DFT results

PBEsol run on TaMoN (P4/nmm), silver on the tantalum site (Ag_Ta), 1-in-8 replacement finished: substitutional energy = 4.26 eV